Computed values

## a free-standing (-111) film of 6 cation layers cut from monoclinic (P21/c) ZrO2, bare, doped with 2 Gd for Zr and 1 O vacancy per 44 Å² cell, dopants in the second cation layer
PBEsol on r2SCAN+rVV10 geometries results
remark: the same calculation in r2SCAN+rVV10 missed its lab check
segregation energy E_seg relative to the centre of the film (negative if favourable): -0.333 eV per Gd

## substrate-free HfO2 film with a thickness of 6 cation layers, cut parallel to the (100) plane of the polar Pca21 crystal, polar axis c, 1×2 cell, bare, doped with 2 Gd for Hf and 1 O vacancy per 51 Å² cell, dopants in the outermost cation layer
one-shot HSE06 on r2SCAN+rVV10 orbitals and geometries results
remark: the same calculation in r2SCAN+rVV10 missed its lab check; the doped film is only metastable; the doped film is only metastable with the dopants in the middle
segregation energy E_seg relative to the centre of the film (negative if favourable): -0.622 eV per Gd